Simulation summary

1. ZrGe [F-43m]: WC (remark: doubtful: it includes the strain energy of another functional's geometry) relative energy vs. the Fm-3m polymorph 1090 meV/atom
2. Cu3Al [P63/mmc]: rSCAN (remark: doubtful: it includes the strain energy of another functional's geometry) relative energy vs. the Fm-3m polymorph -15.45 meV/atom
3. Y2ZnAl [Amm2]: LDA (remark: doubtful: it includes the strain energy of another functional's geometry) relative energy vs. the Fm-3m polymorph 48.93 meV/atom